Calculated properties

rev-vdW-DF2 predicts that BuNH2 adsorbed on W(110), with half a layer of O in threefold hollows (2×1) (adsorbed as the whole molecule, 0.88 per square nanometre) has a shortest bond from adsorbate N to surface W of 2.33 Å.